Calculated properties

When Sn3NiBa (I4mm, tetragonal) is calculated with PBEsol+DMFT, the largest local d moment surviving at long times in the paramagnet is 0.048 μ_B, the maximum instantaneous local moment of a d shell is 0.943 μ_B and the mass enhancement m*/m is 1.098.

When PdV2Te6 (C2/m) is calculated with PBEsol+DMFT, the largest local d moment surviving at long times in the paramagnet is 0.829 μ_B, the maximum instantaneous local moment of a d shell is 2.064 μ_B and the mass enhancement m*/m is 1.661.

When V5Te8 (C2/m, monoclinic) is calculated with PBEsol+DMFT, the largest local d moment surviving at long times in the paramagnet is 2.288 μ_B and the maximum instantaneous local moment of a d shell is 2.696 μ_B.

We ran PBEsol+DMFT on ZnAu2PdY4 (R-3m, rhombohedral) (-2% uniaxial strain along [11-20]) and found that its largest local d moment surviving at long times in the paramagnet is 0.000 μ_B, its maximum instantaneous local moment of a d shell is 0.730 μ_B and its mass enhancement m*/m is 1.001.

We ran PBEsol+DMFT on Nb2TaSiC4 (P3m1, trigonal) (P3m1 order with 40% unlike pairs) and found that its largest local d moment surviving at long times in the paramagnet is 0.110 μ_B, its maximum instantaneous local moment of a d shell is 1.645 μ_B and its mass enhancement m*/m is 1.051.

We ran PBEsol+DMFT on Mn2AlB2 MAB phase (Cmmm) (+1.2% biaxial strain in the (100) plane) and found that its largest local d moment surviving at long times in the paramagnet is 0.511 μ_B, its maximum instantaneous local moment of a d shell is 1.884 μ_B and its mass enhancement m*/m is 1.659.

When ZnMn2C (R-3m, rhombohedral) is calculated with PBEsol+DMFT, the largest local d moment surviving at long times in the paramagnet is 1.851 μ_B and the maximum instantaneous local moment of a d shell is 2.559 μ_B.

When Au4Nb (I4/m, tetragonal) is calculated with PBEsol+DMFT, the largest local d moment surviving at long times in the paramagnet is 0.467 μ_B, the maximum instantaneous local moment of a d shell is 1.844 μ_B and the mass enhancement m*/m is 1.238.

We ran PBEsol+DMFT on Ni2Li (Fd-3m, cubic) and found that its largest local d moment surviving at long times in the paramagnet is 0.270 μ_B, its maximum instantaneous local moment of a d shell is 0.999 μ_B and its mass enhancement m*/m is 2.134.

When InFe7N2 (P4/mmm, tetragonal) is calculated with PBEsol+DMFT, the largest local d moment surviving at long times in the paramagnet is 2.591 μ_B and the maximum instantaneous local moment of a d shell is 2.816 μ_B.

We ran PBEsol+DMFT on V2Si (I4/mcm, tetragonal) and found that its largest local d moment surviving at long times in the paramagnet is 0.273 μ_B, its maximum instantaneous local moment of a d shell is 1.909 μ_B and its mass enhancement m*/m is 1.332.

When Ti4GaS8 (F-43m) is calculated with PBEsol+DMFT, the largest local d moment surviving at long times in the paramagnet is 0.288 μ_B, the maximum instantaneous local moment of a d shell is 1.492 μ_B and the mass enhancement m*/m is 1.302.